Q: What does PBEsol on HSE06 geometries give for a Ta_Sn-Ga_Sn pair in rutile SnO2 (P4_2/mnm, no. 136) (charge +1, spin 1/2, about Cs symmetry, nucleus: Sn with 6 O at 2.06 to 2.07 Å, 4.66 Å from the atom with the most spin)?
A: The N↑ − N↓ in the atom's Voronoi cell is -0.001 electrons.

Task: estimate the r2SCAN+rVV10 result for wurtzite Al0.75Sc0.25N doped with Hf (6.25% of cation sites), charge-compensated by cation vacancies (2.08% of cation sites) ((0001) epitaxial film, 0% biaxial strain, alloy modeled by one Al32Sc12Hf3N48 SQS).
Answer: mean interatomic distance from Sc to its bonded neighbors 2.085 Å

Task: estimate the rev-vdW-DF2//r2SCAN+rVV10 result for the reaction PH3(g) → PH2* + H* (dissociative adsorption; PH2 goes to the Al atom and H to the N atom) at two top atoms that face each other across a trough (bare Al and bare N) on adsorbate-free AlN(10-10) (slab area 1.23 nm² per cell) (remark: r2SCAN+rVV10 missed its lab check on barriers).
Answer: ΔE‡ relative to the adsorbed reactants 0.30 eV, transition-state energy relative to the separated reactants -0.78 eV and backward energy barrier 0.96 eV

Task: estimate the ωB97M-V//ωB97X-D3(BJ) result for gaseous MnCp(CO)2(CNMe) (name: dicarbonyl(cyclopentadienyl)(methyl isocyanide)manganese) (remark: not checked against measurements; the double hybrid and the other functionals disagree).
Answer: vertical ionization energy 6.76 eV and adiabatic ionization energy (AIE) 6.38 eV